Computed values

In the lab, unstrained Ag2S (P21/c) shows a band gap of 1.1 eV.
Task: estimate the HSE06@PBE result for Ag2S (Cmcm) ((001)-plane biaxial strain: -0.8%).
Answer: calculated direct band gap 2.180 eV

When unstrained TiO2 (anatase, I41/amd) is measured, the smallest direct gap is 3.5 eV.
Q: What does HSE03 give for TiO2 (Pnma) (+0.75% [100]/[010] shear strain)?
A: The calculated direct band gap is 4.710 eV.

Task: estimate the r2SCAN result for Al2PSb (R3m) (at 4 gigapascals).
Answer: calculated direct band gap 0.984 eV

Q: What does GLLB-SC give for ZnCd2WN4 (Pc) (+1.5% biaxial strain parallel to (001), zero out-of-plane strain)?
A: The calculated direct band gap is 2.553 eV.